When cubic Mg3CTe [Pm-3m] (+1.2% (001) biaxial strain) is calculated with PBEsol+D3(BJ), the theoretical direct gap Eg,dir is 0.820 eV.
We ran r2SCAN meta-GGA on orthorhombic ordered Mg0.25Cd0.75Se [Amm2] ([100] axis strained uniaxially by +1.5%) and found that its theoretical E_gap is 1.42 eV.